DFT results

r²SCAN+rVV10 on r²SCAN geometries gives an interstitial Mo atom in Si-rich hydrogenated amorphous silicon nitride (a-SiN:H) containing 13 at.% H (charge +1, Fermi level at mid-gap, mean over cells' lowest sites) (remark: not checked against measurements; the glass is a bond-switching model) a formation energy in the Mo-rich limit (bulk Mo reference) of 2.48 eV and a solution energy relative to a free Mo atom of -3.51 eV.
r²SCAN-D4//ωB97X-D3(BJ) predicts that the dissociative attachment process e + SnFI3 → F⁻ + SnI3 in the gas phase (remark: not checked against measurements) has a 0 K thermochemical threshold energy of 1.10 eV.
HSE06 ΔSCF on r²SCAN geometries predicts that a Zn atom (with a share of the trapped electrons; neighbours O at 1.94 and 2.09 Å; nearest metal Zn at 2.36 Å; 2.7 Å from the defect) at interstitial H (charge -1; as a hydroxyl; nearest metals Zn at 2.4 Å, Ga at 2.4 Å, Zn at 2.4 Å, Zn at 2.7 Å and Zn at 2.7 Å) in amorphous Ga-Zn mixed oxide with a molar Ga-to-Zn ratio of 1:2 (remark: not checked against measurements; a learned potential made the glass; metals trap two of the electrons, and in HSE06 such forms are almost never as stable as charge +1; without the cell's charged background, about 0.2 eV higher per unit of positive charge) has a ΔBE(Zn 2p) relative to the Zn mean in the defect-free film of 0.11 eV.
r²SCAN+rVV10 on rev-vdW-DF2 geometries gives an ordered monolayer of the thiol C18H38S (R-SH → RS* + H*, R = octadecyl, H* on a surface anion) on adsorbate-free monoclinic ZrO2(-111) surface (remark: this kind of calculation missed its lab check; at one density or more, protons moved, so the layer isn't quite the equation's product) a more stable of the coverages 2.25 and 4.51 by energy per molecule of 2.25 molecules/nm².